Task: estimate the vdW-DF-C09 result for SnGe₃Se₃Te [Amm2, no. 38] (+2% biaxial strain in the (100) plane, other dimensions held).
Answer: computed band gap 0.34 eV